mBEEF gives the (11-20) surface of Li4SrAs2 (space group R-3m) (8.7 Å film) an electron affinity of 2.40 eV.

GGA-PBEsol gives a BaIrPdO$_6$(11$\bar{2}$0) slab (space group #149) (film thickness 7.8 Å) an electron affinity of 5.74 eV.

MACE-MPA-0 (machine-learned potential) gives FeCoPd2AsP (space group I212121) a formation energy of -0.45 eV/atom.

PET-OMat-S+D3(BJ) (machine-learned potential) gives neutral $\mathrm{V_{Ca}}$ in Ca$_2$NI (space group #194) (pure-element reservoirs, 32-atom supercell) a formation energy of 5.00 eV.

r²SCAN predicts that Sc$_2$TeSe (space group #160) has a density of states within about 0.4 eV of the Fermi level of 0.461 states/eV per atom.

PBEsol+D3 predicts that a BaMgSi(010) slab (space group #62) (film thickness 7.1 Å) has a work function of 2.63 eV.

GGA-PBEsol predicts that a K$_2$PdS$_2$(100) slab (space group #71) (film thickness 7.2 Å) has a surface energy of 0.83 J/m2.

PET-OMat-S (machine-learned potential) predicts that Li$_2$BaCd$_2$SiGe (space group #12) has a formation energy of -0.35 eV/atom.